Simulation summary

DFT-r2SCAN gives AsBaCdKS3Sr2 (space group Pm) an E_form of -1.76 eV/atom.
r2SCAN+U predicts that CrMoO4 (space group P-421m) has an E_form of -2.16 eV/atom.
HSE06+D3 gives Mg3RuI8 (space group P-3m1) an E_form of -0.96 eV/atom.
DFT-r2SCAN gives NbBe3 (space group P63/mmc) an E_form of -0.17 eV/atom.
DFT-r2SCAN predicts that Te7V57 (space group Im-3m) has an E_form of -0.03 eV/atom.
DFT-r2SCAN predicts that O4PbZn2 (space group Cmmm) has an E_form of -1.32 eV/atom.
DFT-r2SCAN gives O7PbTi3 (space group C2/c) an E_form of -2.94 eV/atom.
DFT-r2SCAN gives AlMg8Sc3 (space group P-3m1) an E_form of -0.08 eV/atom.